Simulation summary

When La$_{3}$SiBi$_{2}$ [C2/m, monoclinic] is calculated with r²SCAN, the V/N is 34.6 Å^3/atom.